Simulation summary

the gas-phase dissociative ionization e⁻ + MoMe(CO)2 → Mo(CO)2 + CH3⁺ + 2 e⁻ was studied in CCSD(T)//ωB97X-D3(BJ) (remark: not checked against measurements; some of this molecule's thresholds have a large triples correction; a ground state's spin is unsure), where its thermochemical onset at 0 K equals 12.38 eV.
Within PBE0-D3(BJ)//ωB97X-D3(BJ), the gas-phase ion-pair formation e⁻ + Ta(NtBu)F3 → Ta(NtBu)F2⁺ + F⁻ + e⁻ (remark: not checked against measurements) is found to have a thermochemical onset at 0 K of 10.96 eV.
Within ωB97M-V//ωB97X-D3(BJ), the MgH⁻ + NH2 channel of dissociative attachment to MgH(NH2) in the gas phase (remark: not checked against measurements) is found to have a thermochemical onset at 0 K of 2.84 eV.
Within B2GP-PLYP-D3(BJ)//ωB97X-D3(BJ), the gas-phase dissociative ionization e⁻ + Si(O)MeF → SiMeF + O⁺ + 2 e⁻ (remark: not checked against measurements) is found to have a thermochemical onset at 0 K of 19.88 eV.
Within ωB97M-V//ωB97X-D3(BJ), the gas-phase dissociative electron attachment e⁻ + TaO(OMe)3 → Ta(OMe)3 + O⁻ (remark: not checked against measurements) is found to have a thermochemical onset at 0 K of 6.29 eV.
the gas-phase dissociative ionization e⁻ + SiF3(NHtBu) → SiF2(NHtBu) + F⁺ + 2 e⁻ was studied in ωB97M-V//ωB97X-D3(BJ) (remark: not checked against measurements), where its thermochemical onset at 0 K equals 24.49 eV.
CHFI⁻ formation by electron attachment to gas-phase CHF2I with loss of a neutral fluorine atom was studied in ωB97M-V//ωB97X-D3(BJ) (remark: not checked against measurements), where its thermochemical onset at 0 K equals 3.41 eV.
dissociative electron ionisation of an isolated POBr molecule giving neutral PO, Br⁺ and 2 outgoing electrons was studied in CCSD(T)//ωB97X-D3(BJ) (remark: not checked against measurements), where its thermochemical onset at 0 K equals 14.68 eV.
the gas-phase dissociative ionization e⁻ + SiMe2(OSiMe3)2 → (CH3)3SiOSi(CH3)2OSi(CH2)(CH3)2 + H⁺ + 2 e⁻ (parent molecule: octamethyltrisiloxane) was studied in B2GP-PLYP-D3(BJ)//ωB97X-D3(BJ) (remark: not checked against measurements), where its thermochemical onset at 0 K equals 17.79 eV.
O-atom loss on electron ionization of gaseous HCHO (products: CH2⁺ + O + 2 e⁻) was studied in r²SCAN-D4//ωB97X-D3(BJ) (remark: not checked against measurements), where its thermochemical onset at 0 K equals 17.99 eV.
Within PBE0-D3(BJ)//ωB97X-D3(BJ), the gas-phase dissociative electron attachment e⁻ + NbMe → Nb + CH3⁻ (remark: not checked against measurements) is found to have a thermochemical onset at 0 K of 2.55 eV.
the process As(O)H2(g) + e⁻ → As(O)H⁺(g, rearranged) + H(g) + 2e⁻ was studied in r²SCAN-D4//ωB97X-D3(BJ) (remark: not checked against measurements), where its thermochemical onset at 0 K equals 10.10 eV.
Within PBE0-D3(BJ)//ωB97X-D3(BJ), the gas-phase ion-pair formation e⁻ + BuPO3H2 → CH2CH2P(O)(OH)2⁻ (rearranged) + C2H5⁺ + e⁻ (parent molecule: butylphosphonic acid) (remark: not checked against measurements) is found to have a thermochemical onset at 0 K of 8.49 eV.
Within ωB97M-V//ωB97X-D3(BJ), the CF3CHF⁻ + CF3 channel of dissociative attachment to CF3CHFCF3 in the gas phase (parent molecule: 1,1,1,2,3,3,3-heptafluoropropane) (remark: not checked against measurements) is found to have a thermochemical onset at 0 K of 2.49 eV.
F-atom loss on electron ionization of gaseous ZrF3Cl (products: ZrF2Cl⁺ + F + 2 e⁻) was studied in PBE0-D3(BJ)//ωB97X-D3(BJ) (remark: not checked against measurements), where its thermochemical onset at 0 K equals 14.40 eV.
Within B2GP-PLYP-D3(BJ)//ωB97X-D3(BJ), the gas-phase dissociative ionization e⁻ + RhCp(CO)(PH3) → RhCp(PH3)⁺ + CO + 2 e⁻ (remark: not checked against measurements) is found to have a thermochemical onset at 0 K of 8.86 eV.
dissociative electron attachment to gas-phase Te(SiH3)Cl yielding Cl⁻ and Te(SiH3) was studied in PBE0-D3(BJ)//ωB97X-D3(BJ) (remark: not checked against measurements), where its thermochemical onset at 0 K equals -0.98 eV.
Within ωB97M-V//ωB97X-D3(BJ), the gas-phase dissociative electron attachment e⁻ + Ru(iPrCp)2 → Ru(iPrCp) + iPrCp⁻ (remark: not checked against measurements) is found to have a thermochemical onset at 0 K of 4.26 eV.
Cl-atom loss on electron ionization of gaseous LaCl2(NCO) (products: LaCl(NCO)⁺ + Cl + 2 e⁻) was studied in r²SCAN-D4//ωB97X-D3(BJ) (remark: not checked against measurements), where its thermochemical onset at 0 K equals 11.06 eV.
Within PBE0-D3(BJ)//ωB97X-D3(BJ), the gas-phase dissociative ionization e⁻ + SnMeCl2 → SnCl2⁺ + CH3 + 2 e⁻ (remark: not checked against measurements) is found to have a thermochemical onset at 0 K of 10.84 eV.
the AlF2⁻ + NH2 channel of dissociative attachment to AlF2(NH2) in the gas phase was studied in B2GP-PLYP-D3(BJ)//ωB97X-D3(BJ) (remark: not checked against measurements), where its thermochemical onset at 0 K equals 2.68 eV.
Within CCSD(T)//ωB97X-D3(BJ), the gas-phase dissociative electron attachment e⁻ + ReO(OH) → Re(OH) + O⁻ (remark: not checked against measurements; some of this molecule's thresholds have a large triples correction) is found to have a thermochemical onset at 0 K of 5.29 eV.
the gas-phase ion-pair formation e⁻ + Sn(iPr)(NMe2)3 → Sn(NMe2)3⁻ + iPr⁺ + e⁻ was studied in ωB97M-V//ωB97X-D3(BJ) (remark: not checked against measurements), where its thermochemical onset at 0 K equals 7.33 eV.
Within ωB97M-V//ωB97X-D3(BJ), the gas-phase dissociative ionization e⁻ + CuCl(py) → Cu(py) + Cl⁺ + 2 e⁻ (py: pyridine) (remark: not checked against measurements) is found to have a thermochemical onset at 0 K of 18.05 eV.
the H⁻ + In channel in DEA to gaseous InH was studied in CCSD(T)//ωB97X-D3(BJ) (remark: not checked against measurements), where its thermochemical onset at 0 K equals 1.74 eV.
the gas-phase dissociative ionization e⁻ + SiH2(C2H4) → SiH2⁺ + C2H4 + 2 e⁻ was studied in B2GP-PLYP-D3(BJ)//ωB97X-D3(BJ) (remark: not checked against measurements), where its thermochemical onset at 0 K equals 10.82 eV.
the electron-induced fragmentation of a free Ir(OH) molecule into a singly charged iridium cation, neutral OH and 2 outgoing electrons was studied in CCSD(T)//ωB97X-D3(BJ) (remark: not checked against measurements; a ground state's spin is unsure), where its thermochemical onset at 0 K equals 12.02 eV.
the gas-phase dissociative electron attachment e⁻ + ScH2(OH) → ScH2 + OH⁻ was studied in B2GP-PLYP-D3(BJ)//ωB97X-D3(BJ) (remark: not checked against measurements), where its thermochemical onset at 0 K equals 3.94 eV.
the gas-phase dissociative electron attachment e⁻ + AlCl2(OtBu) → AlCl(OtBu) + Cl⁻ was studied in ωB97M-V//ωB97X-D3(BJ) (remark: not checked against measurements), where its thermochemical onset at 0 K equals 1.54 eV.
the gas-phase dissociative ionization e⁻ + ReH2 → ReH + H⁺ + 2 e⁻ was studied in B2GP-PLYP-D3(BJ)//ωB97X-D3(BJ) (remark: not checked against measurements; a ground state's spin is unsure), where its thermochemical onset at 0 K equals 16.03 eV.
the gas-phase dissociative ionization e⁻ + GeH3(NMe2) → GeH2(NMe2) + H⁺ + 2 e⁻ was studied in r²SCAN-D4//ωB97X-D3(BJ) (remark: not checked against measurements), where its thermochemical onset at 0 K equals 16.78 eV.
Within B2GP-PLYP-D3(BJ)//ωB97X-D3(BJ), the gas-phase dissociative electron attachment e⁻ + SiMe3(NCO) → SiMe3⁻ + NCO (remark: not checked against measurements) is found to have a thermochemical onset at 0 K of 4.69 eV.